First-principles data

In₂B₂O₄SeS (Cm, No. 8) / r²SCAN / average distance from the In site to its first coordination shell 2.628 Å
Ga₂In₂N₃As (Cm, No. 8) / r²SCAN / average distance from the In site to its first coordination shell 2.214 Å
TiIn₃N₄ (Pm, No. 6) / r²SCAN / average distance from the In site to its first coordination shell 2.189 Å
In₄N₃P (Pm, No. 6) / r²SCAN / average distance from the In site to its first coordination shell 2.205 Å
Ca₂AuIn₃ (Cm, No. 8) / r²SCAN / average distance from the In site to its first coordination shell 3.081 Å
In₂BNP₂ (Cm, No. 8) / r²SCAN / average distance from the In site to its first coordination shell 2.213 Å